Calculated properties

Task: estimate the PBEsol+SOC result for fcc lead.
Answer: critical temperature for superconductivity with Coulomb parameter μ* = 0.10 7.3 K and critical temperature for superconductivity with Coulomb parameter μ* = 0.16 5.8 K